Computed values

PBEsol on HSE06 geometries predicts that interstitial B in zinc-blende SiGe (space group F-43m) (an ordered alloy, charge 0, spin 1/2, about Cs symmetry, nucleus: B with 2 Si at 1.95 to 1.96 Å and 1 Ge at 1.98 Å, part of the defect, 1.98 Å from the atom with the most spin) (remark: this charge is never the stable one; rough, as it's sensitive to the k-mesh) has a ¹¹B Fermi contact term A_iso of 0.52 MHz and an A_dip(¹¹B) (A∥ = A_iso + 2A_dip) of 1.06 MHz.
ωB97M-V/SMD//B3LYP-D4 predicts that Si–H oxidation in Si(GeH3)(SiH3)2–H (SiGe cluster model) by H2O2(aq) (3 further explicit waters, etchant at 1 mol/L, one-step oxidation) (remark: this method missed its lab check; B3LYP-D4 and ωB97M-V disagree, so the saddle may be misplaced; probably too high, as this functional overestimates saddles with a long O-O bond) has an activation free energy at 25 °C (largest rise from the reactants or any earlier minimum) of 181.1 kJ mol⁻¹, a decadic logarithm of the Eyring–Polanyi rate per bond in s⁻¹ at 25 °C with etchant at 1 mol dm⁻³ of -18.9 and a log k_2 (Eyring, per bond, k_2 in M⁻¹ s⁻¹, 25 °C, infinite dilution) of -18.9.
HSE06 (partly with r2SCAN force constants) + T-matrix and Boltzmann transport predicts that a Rh-for-Al substitution (Rh_Al) in alpha-Al2O3 (space group R-3c) (neutral, 1e20 defects/cm³, averaged over directions) (remark: the same calculation in r2SCAN missed its lab check) has a κ_L reduction at room temperature of 19 % and a defect contribution to the thermal resistivity at room temperature of 6.2 m K/kW.
r2SCAN ΔSCF on r2SCAN+rVV10 geometries gives a C atom (in a molecule with no bond to the surface; bonded to 2 H, N and C; one of 4 alike) of intact adsorbed Hf(NEtMe)4 on α-cristobalite SiO2(101) surface with 4.9 single silanol groups per nm² (coverage 0.61 per nm²) (remark: not checked against measurements; at best metastable, as a reacted form is lower) a C 1s chemical shift referenced to the carbon atom bonded to 2 H, N and C in the free tetrakis(ethylmethylamido)hafnium molecule of 0.08 eV, an initial-state part of the C 1s shift (relative to C bonded to 2 H, N and C in gaseous Hf(NEtMe)4) of 0.59 eV and a final-state (screening) part of the C 1s shift (relative to C bonded to 2 H, N and C in gaseous Hf(NEtMe)4) of -0.51 eV.
LAK + defect scattering theory gives an Ar-for-Co substitution (Ar_Co) in cubic CoSi2 (space group Fm-3m) (remark: not checked against measurements) a specific residual resistivity (dilute limit) of 20.8 μΩ cm per at.%.
PBE0-D3(BJ)//ωB97X-D3(BJ) gives the loss of Br⁻ from CoCl2Br on gas-phase electron attachment to leave neutral CoCl2 (remark: not checked against measurements) a thermodynamic energy threshold E_thr at 0 K of -1.84 eV.
r²SCAN gives an O atom (bonded to 2 In and 1 Ga; 2.68 Å from the defect) at an O vacancy (charge 0; the missing O was bonded to 1 In, 1 Ga and 1 Zn; nearest metals In at 1.6 Å, Ga at 1.6 Å, Zn at 2.7 Å, Zn at 3.1 Å and Ga at 3.4 Å) in amorphous InGaZnO4 (remark: such values missed their lab check; a learned potential made the glass) a ¹⁷O C_Q of 4.57 MHz and an electric field gradient asymmetry parameter of 0.47.
transition-state theory on rev-vdW-DF2//r2SCAN+rVV10 gives the reaction [C2H3O2]* + Hf(NEtMe)4 → NEtMe* + [C2H3O2]Hf(NEtMe)3* (Hf(NEtMe)4 = tetrakis(ethylmethylamido)hafnium) at a full inhibitor layer of acetic acid (bound by AcOH → C2H3O2* + ½ H2; 7.6 per nm²) on bare Ru(0001) (1.57 nm² cell, gas at 10 Pa) (remark: not checked against measurements; a surface atom is drawn up, over an unknown barrier; from a constrained structure, not a true saddle; the final products' energy is unknown; with estimated vibrations) a lg(r_net / s⁻¹) per site, competing pathways excluded, T = 150 °C of -79.8, a lg(r_net / s⁻¹) per site, competing pathways excluded, T = 250 °C of -65.9 and a lg(r_net / s⁻¹) per site, competing pathways excluded, T = 350 °C of -56.4.